First-principles data

| crystal | space group | functional | computed band gap [eV] |
|---|---|---|---|
| rock-salt BaTe | Fm-3m | G0W0 with spin-orbit coupling | 2.76 |